Compound  Symmetry  System  Method  Remark  Result
hafnium mononitride (HfN)  #225  Ar trapped at a vacancy of Hf, Ar next to 6 N and 12 Hf, including the vacancy's formation, Ar taken from Ar gas, removed Hf referred to the pure element  PBEsol on rescaled r2SCAN geometries  not checked against measurements  solution energy without ZPE correction 7.65 eV; solution energy including r2SCAN zero-point energy 7.70 eV
Al₃Ni₂  #164  S trapped at a vacancy of Al, the lowest of the inequivalent Al sites, S next to 5 Ni and 6 Al, including the vacancy's formation, S taken from H2S with release of H2, removed Al referred to the pure element  r2SCAN+rVV10 on rescaled r2SCAN geometries  not checked against measurements  solution energy without ZPE correction 1.59 eV; solution energy including r2SCAN zero-point energy 1.48 eV
zirconium disilicide (ZrSi₂)  #63  Mg_Si defect, the lowest of the inequivalent sites, rich limits set by the pure elements or spontaneous vacancies, ignoring other compounds  optB86b-vdW on r2SCAN geometries  not checked against measurements  heat of solution of bulk magnesium at the Zr-rich limit -0.39 eV; heat of solution of bulk magnesium at the Si-rich limit 0.61 eV
an extra Ir atom in amorphous SiO2 of ordinary density, built by bond switching  -  charge +3, Fermi level at mid-gap, mean over cells' lowest sites  r2SCAN+rVV10 on r2SCAN geometries  not checked against measurements; the glass is a bond-switching model  solution energy relative to bulk Ir 11.75 eV; solution energy with a gas-phase Ir atom as reference 4.17 eV
an extra Ca atom in borosilicate glass with four B to 15 Si  -  charge 0, mean over cells' lowest sites  PBEsol on r2SCAN geometries  not checked against measurements; the glass is a bond-switching model  solution energy relative to bulk Ca -0.97 eV; solution energy with a gas-phase Ca atom as reference -3.07 eV
nickel disilicide (NiSi₂)  #225  Znᵢ defect  optB86b-vdW on r2SCAN geometries  not checked against measurements; it pushes an atom of Si off its site  solution energy of Zn relative to bulk Zn 3.33 eV
interstitial Ru in amorphous SrTiO₃  -  charge +4, Fermi level at mid-gap, mean over cells' lowest sites  r2SCAN meta-GGA  not checked against measurements; a learned potential made the glass  solution energy relative to bulk Ru 2.68 eV; solution energy with a gas-phase Ru atom as reference -3.59 eV
Mo3Al  Pm-3n  V on Al's site, rich limits set by the pure elements or spontaneous vacancies, ignoring other compounds  r2SCAN meta-GGA  not checked against measurements  heat of solution of bulk vanadium at the Mo-rich limit 0.19 eV; heat of solution of bulk vanadium at the Al-rich limit 1.22 eV
extra Ag atom in borosilicate glass with four B to 15 Si  -  charge -1, Fermi level at mid-gap, mean over cells' lowest sites  HSE06 on r2SCAN geometries  not checked against measurements; the glass is a bond-switching model  solution energy with a gas-phase Ag atom as reference 2.53 eV
titanium diboride (TiB₂)  #191  Feᵢ defect  RPBE on r2SCAN geometries  not checked against measurements; may not be converged with the cell's size  solution energy of Fe relative to bulk Fe 7.51 eV
dimolybdenum nitride (Mo₂N)  #141  Ptᵢ defect  optB86b-vdW on r2SCAN geometries  not checked against measurements; the host's order may not be its lowest; the perfect host can distort, which makes this less sure; a lower, disordered structure isn't counted  solution energy of Pt relative to bulk Pt 4.16 eV
Os  P63/mmc  N trapped at a vacancy, N next to 3 Os, including the vacancy's formation, N taken from NH3 with release of H2  r2SCAN+rVV10 on rescaled r2SCAN geometries  not checked against measurements  solution energy without ZPE correction 5.41 eV; solution energy including r2SCAN zero-point energy 4.99 eV
zirconium diboride (ZrB₂)  #191  Be_B defect  RPBE on r2SCAN geometries  not checked against measurements; may not be converged with the cell's size  heat of solution of beryllium (references: bulk Be and bulk B) 0.83 eV
ZrC  Fm-3m  interstitial Si  r2SCAN meta-GGA  not checked against measurements  solution energy of Si relative to bulk Si 4.82 eV
RhSi  Pnma  Os on Rh's site, rich limits set by the pure elements or spontaneous vacancies, ignoring other compounds  RPBE on r2SCAN geometries  not checked against measurements  heat of solution of bulk osmium at the Rh-rich limit 1.01 eV; heat of solution of bulk osmium at the Si-rich limit -0.57 eV
platinum dialuminide (PtAl₂)  #225  Cu_Al defect  PBEsol on r2SCAN geometries  not checked against measurements  heat of solution of copper (references: bulk Cu and bulk Al) 1.41 eV
nickel monoaluminide (NiAl)  #221  La_Ni defect, rich limits set by the pure elements or spontaneous vacancies, ignoring other compounds  RPBE on r2SCAN geometries  not checked against measurements; may not be converged with the cell's size  heat of solution of bulk lanthanum at the Ni-rich limit 5.38 eV; heat of solution of bulk lanthanum at the Al-rich limit 4.34 eV
ditantalum nitride (Ta₂N)  #162  Moᵢ defect  r2SCAN meta-GGA  not checked against measurements  solution energy of Mo relative to bulk Mo 7.23 eV
trinickel silicide (Ni₃Si)  #221  I trapped at a vacancy of Si, I next to 12 Ni, including the vacancy's formation, I taken from HI with release of H2, removed Si referred to the pure element  r2SCAN meta-GGA  not checked against measurements  solution energy without ZPE correction 4.72 eV; heat of solution with zero-point correction 4.74 eV
IrO2  P42/mnm  Bi on Ir's site  PBEsol on r2SCAN geometries  not checked against measurements  heat of solution of bismuth (references: bulk Bi and bulk Ir) 0.82 eV
zirconium (Zr)  #194  Os_Zr defect  PBEsol on r2SCAN geometries  not checked against measurements  solution energy of Os relative to bulk Os 0.41 eV
interstitial Ir in amorphous WO₃  -  charge +1, Fermi level at mid-gap, mean over cells' lowest sites  r2SCAN+rVV10 on r2SCAN geometries  not checked against measurements; a learned potential made the glass; charge or spin leaves the guest in some cells; an electronic state is unsure  solution energy relative to bulk Ir 0.81 eV; solution energy with a gas-phase Ir atom as reference -6.77 eV
an extra Ni atom in porous organosilicate glass (SiCOH) with two methyl groups to three Si  -  charge +2, Fermi level at mid-gap, mean over cells' lowest sites  r2SCAN meta-GGA  not checked against measurements; the glass is a bond-switching model  solution energy relative to bulk Ni 4.88 eV; solution energy with a gas-phase Ni atom as reference 0.29 eV
RuSi  Pm-3m  interstitial I, most stable site, I takes a site of Si and pushes that atom out, I next to 8 Ru and 7 Si, host Si displaced off the lattice sites, I taken from I2 gas  RPBE on rescaled r2SCAN geometries  not checked against measurements; the small cell strains the interstitial, raising its energy  solution energy without ZPE correction 11.56 eV; solution energy including r2SCAN zero-point energy 11.59 eV
AlTi₂C  #194  Na_Al defect  PBEsol on r2SCAN geometries  not checked against measurements; a structure wasn't relaxed in its final electronic state  heat of solution of sodium (references: bulk Na and bulk Al) 2.85 eV
niobium metal (Nb)  #229  Pdᵢ defect  RPBE on r2SCAN geometries  not checked against measurements  solution energy of Pd relative to bulk Pd 2.48 eV
an extra Mo atom in hydrogenated amorphous carbon (a-C:H) with 36% H  -  charge 0, mean over cells' lowest sites  r2SCAN+rVV10 on r2SCAN geometries  not checked against measurements; the glass is a bond-switching model; an electronic state is unsure  solution energy relative to bulk Mo 1.85 eV
AlTa₂C  #194  Mo_Al defect  r2SCAN meta-GGA  not checked against measurements  heat of solution of molybdenum (references: bulk Mo and bulk Al) 1.21 eV
tungsten carbide (WC)  #187  P trapped at a vacancy of W, P next to 3 C and 1 W, including the vacancy's formation, P taken from PH3 with release of H2, removed W referred to the pure element  PBEsol on rescaled r2SCAN geometries  not checked against measurements  solution energy without ZPE correction 5.35 eV; solution energy including r2SCAN zero-point energy 5.17 eV
tantalum disilicide (TaSi₂)  #180  Re_Si defect, rich limits set by the pure elements or spontaneous vacancies, ignoring other compounds  PBEsol on r2SCAN geometries  not checked against measurements  heat of solution of bulk rhenium at the Ta-rich limit 1.59 eV; heat of solution of bulk rhenium at the Si-rich limit 2.46 eV
molybdenum monocarbide (MoC)  #187  Ca_Mo defect, rich limits set by the pure elements or spontaneous vacancies, ignoring other compounds  RPBE on r2SCAN geometries  not checked against measurements  heat of solution of bulk calcium at the Mo-rich limit 5.20 eV; heat of solution of bulk calcium at the C-rich limit 4.83 eV
hafnium monocarbide (HfC)  #225  Re_Hf defect, rich limits set by the pure elements or spontaneous vacancies, ignoring other compounds  RPBE on r2SCAN geometries  not checked against measurements  heat of solution of bulk rhenium at the Hf-rich limit 2.27 eV; heat of solution of bulk rhenium at the C-rich limit 1.15 eV